{"formula": "NaCdCl3", "sg": "R-3, #148", "xc": "r2SCAN+rVV10", "hull distance [meV atom⁻¹]": 6, "cohesive energy [eV/atom]": 2.99, "D_calc [g cm⁻³]": 3.32}